Simulation summary

With DFT-LDA, we obtain for orthorhombic RuRh3Al4 in Pmmm, No. 47 a density of states within about 0.2 eV of the Fermi level of 0.175 states/eV per atom.

With SevenNet-l3i5 (machine-learned potential), we obtain for triclinic Sn2Pb3GeTe6 in P1, No. 1 a volume of 33.4 Å³/atom.

Calculations on tetragonal K2N3I in P4/mbm, No. 127 with hybrid DFT (HSE06) yield a computed smallest direct gap of 5.210 eV.

Calculations on tetragonal Ca3In2O6 in I4/mmm, No. 139 (P = 6 GPa) with hybrid DFT (HSE06) yield a computed smallest direct gap of 3.558 eV.

Calculations on monoclinic H4SnP2F2 in C2/m, No. 12 (-3% (001) biaxial strain, out-of-plane dimension fixed) with LAK yield a computed band gap of 2.07 eV.

With DFT (r2SCAN), we obtain for hexagonal PtAgZn6 in P-6m2, No. 187 a density of states within about 0.2 eV of the Fermi level of 0.278 states/eV per atom.

Calculations on rhombohedral MnZrF6 in R-3, No. 148 with TASK (remark: doubtful) yield a hole mass (harmonic mean over directions) of 1.852 m_e.

With HISS, we obtain for CuAuHgSiSe4 in I-4 a computed band gap of 1.03 eV.

Calculations on InGa3Al2P6 in Pmm2 with PET-OMAD-S (machine-learned potential) yield a shear modulus (Hill average) of 40.05 GPa, a Young's modulus (Hill average) of 102.5 GPa, a Poisson's ratio (Hill average) of 0.279, a Vickers hardness (empirical estimate) of 6.047 GPa, a longitudinal speed of sound in a polycrystal of 5.938 km/s and a transverse speed of sound in a polycrystal of 3.287 km/s.

With DFT (PBEsol), we obtain for hexagonal SrPt2Zn3 in P6/mmm, No. 191 a density of states within about 0.2 eV of the Fermi level of 0.345 states/eV per atom, a shear modulus (Hill average) of 46.10 GPa, a Young's modulus (Hill average) of 121.0 GPa, an elastic constant C11 of 148.3 GPa, an elastic constant C12 of 61.01 GPa and an elastic constant C13 of 90.95 GPa.

Calculations on SrCu2SiTe4 in I222 with DFT-LDA (remark: doubtful: it includes the strain energy of another functional's geometry) yield a formation energy of -0.33 eV/atom.

Calculations on orthorhombic Ag2CdGeSe2Te2 in Fmm2, No. 42 with MACE-MPA-0 (machine-learned potential) yield a shear modulus (Hill average) of 10.73 GPa, a Young's modulus (Hill average) of 29.35 GPa, a Poisson's ratio (Hill average) of 0.368, a longitudinal speed of sound in a polycrystal of 3.038 km/s, a transverse speed of sound in a polycrystal of 1.388 km/s and an elastic Debye temperature of 149.3 K.

With MACE-MPA-0 (machine-learned potential), we obtain for monoclinic RbKO2 in C2/c, No. 15 a formation energy of -1.14 eV/atom.

Calculations on tetragonal CaMgZn2Al in I-4m2, No. 119 with SG4 yield a computed band gap of 0.00 eV.

Calculations on trigonal TiV2S3Se3 in P3m1, No. 156 with r2SCAN+D3(BJ) yield a lowest optical phonon at the zone centre (negative if imaginary) of 29.27 cm⁻¹.

Calculations on trigonal Au2CuAl3 in P-3m1, No. 164 with DFT (r2SCAN) yield a volume of 15.3 Å³/atom.

With vdW-DF-cx, we obtain for orthorhombic Cd5Cu in Pmmm, No. 47 (cell parameters taken from Ag5Cu) a density of states within about 0.2 eV of the Fermi level of 0.297 states/eV per atom.

With WC, we obtain for cubic TiAuIn in F-43m, No. 216 a formation energy of -0.34 eV/atom.

Calculations on Ag2CdZrTe4 in I-42m with DFT (PBEsol) yield a volume of 32.6 Å³/atom.

Calculations on YNbO4 in P2/c with r2SCAN+D3(BJ)-ATM (remark: without LO-TO splitting) yield a highest zone-center phonon of 808 cm-1. In the lab, YNbO4 (M fergusonite (monoclinic), C2/c) shows a highest zone-centre phonon of 815 cm⁻¹ (powder, Raman-active modes only, Raman spectroscopy).

Calculations on monoclinic LiReCl6 in C2/m, No. 12 with BEEF-vdW yield a density of states within about 0.2 eV of the Fermi level of 0.568 states/eV per atom, a spin polarisation near the Fermi level of 100 % and a largest spin moment on one atom of 1.573 μB.

With DFT (PBEsol), we obtain for orthorhombic Cu2SiSe3 in Imm2, No. 44 a lowest optical phonon at the zone centre (negative if imaginary) of 51.62 cm⁻¹, a mean lattice thermal conductivity at 300 K of 6.111 W/(m K) and a mean lattice thermal conductivity at 300 K with a single isotope of each element of 6.194 W/(m K).

With hybrid DFT (HSE06), we obtain for cubic ErAuCu4 in F-43m, No. 216 (+1.2% (001) biaxial strain) a computed band gap of 0.00 eV.

With r2SCAN+rVV10, we obtain for rhombohedral Sn2GeSiO6 in R3, No. 146 a formation energy of -2.04 eV/atom.

Calculations on orthorhombic Hf2WPd in Cmmm, No. 65 with PBEsol+DMFT yield a largest lasting moment of a d shell in the paramagnet of 0.012 μB, a largest instantaneous moment of a d shell of 0.793 μB and a mass enhancement of the quasiparticles of 1.004.

With B3LYP, we obtain for chalcopyrite AgGaS2 a computed band gap of 2.53 eV. In experiments on it, the band gap is 2.56 eV.

With PET-OMat-S (machine-learned potential), we obtain for tetragonal Al2CS in I-42d, No. 122 a volume of 15.5 Å³/atom.

With hybrid DFT (HSE06), we obtain for triclinic Na2CdSnSe3S in P1, No. 1 (remark: doubtful: it includes the strain energy of another functional's geometry) an energy of mixing from Na2CdSnS4 and Na2CdSnSe4 in the I-4 structure of 1.128 meV/atom.

Calculations on tetragonal AgLa2Y in P4mm, No. 99 (cell parameters taken from MgLa2Y) with HISS+SOC yield a density of states within about 0.2 eV of the Fermi level of 1.127 states/eV per atom and a mean Fermi velocity of 3.029 10⁵ m/s.

With DFT-LDA, we obtain for B2 RhIn (-1.6% (110) biaxial strain) a density of states within about 0.2 eV of the Fermi level of 0.552 states/eV per atom, a mean Fermi velocity of 4.241 10⁵ m/s, an energy relative to the unstrained cell of 7.092 meV/atom and a mean in-plane stress, positive in tension of -4.801 GPa.

Calculations on trigonal Mg2HgZn5Se8 in P3m1, No. 156 with DFT (PBEsol) yield a computed band gap of 0.53 eV.

With DD-r2SCANH, we obtain for GeSiC2 in P-4m2 (at 4 GPa) a computed band gap of 2.56 eV.